{"compound": "La12Ni6Ga", "space_group": "Im-3", "method": "DFT (r2SCAN)", "energy of formation [eV/atom]": -0.27}
{"compound": "BaMgRu2Ge2", "space_group": "P4mm", "method": "DFT (r2SCAN)", "interband ε2 (3 eV)": 8.3, "interband ε2 (5 eV)": 9.3}
{"compound": "CaCoO3", "space_group": "P-1", "method": "r²SCAN+U", "elastic constant (C45) [GPa]": 4.5, "elastic constant (C46) [GPa]": 6.3, "elastic constant (C56) [GPa]": 1.3}
{"compound": "Rh3CuIn4", "space_group": "I4/mmm", "method": "DFT (r2SCAN)", "remark": "metallic, and in good metals electrons carry most of the heat", "bulk over shear modulus": 3.76, "longitudinal sound speed [km/s]": 4.38, "transverse sound speed [km/s]": 1.94, "mean sound speed [km/s]": 2.19, "Debye temperature [K]": 256, "minimum lattice thermal conductivity [W/(m K)]": 0.71}
{"compound": "PbInSeI", "space_group": "R3m", "method": "r²SCAN+rVV10", "theoretical least direct gap [eV]": 0.83, "theoretical band gap with spin-orbit coupling [eV]": 0.24}
{"compound": "Ba4PtO", "space_group": "C2/c", "method": "r²SCAN+rVV10", "nearest neighbours (Ba–O) [Å]": 2.49, "nearest neighbours (Ba–Pt) [Å]": 3.15}
{"compound": "Y2CuAu3Si4", "space_group": "P-4m2", "method": "DFT (r2SCAN)", "mean interband ε2 from 800 to 2500 nm": 20}
{"compound": "Sc3CoRu2Sn3", "space_group": "P-62m", "method": "DFT (r2SCAN)", "mean spins with what they induce (Co) [μB]": 1.02}
{"compound": "Cs2KCmCl6", "space_group": "Fm-3m", "method": "r²SCAN+rVV10", "nearest neighbours (Cm–Cl) [Å]": 2.68, "nearest neighbours (K–Cl) [Å]": 2.92, "nearest neighbours (Cs–Cl) [Å]": 3.96}
{"compound": "Pt5Cu2In", "space_group": "Pbam", "method": "DFT (r2SCAN)", "colour CIELAB (L*)": 85, "colour CIELAB (a*)": 0.00, "colour CIELAB (b*)": 5, "colour CIELAB (C*)": 5}
{"compound": "La3Y3Si4", "space_group": "Amm2", "method": "DFT (r2SCAN)", "resistivity times mean free path along worst axis [×10⁻¹⁶ Ω m²]": 38.6, "spin polarisation of current [%]": 20}
{"compound": "Y2MnO2Se2", "space_group": "C2/m", "method": "DFT (r2SCAN)", "nearest neighbours (Mn–O) [Å]": 2.02, "nearest neighbours (Y–O) [Å]": 2.21, "nearest neighbours (Mn–Se) [Å]": 2.77}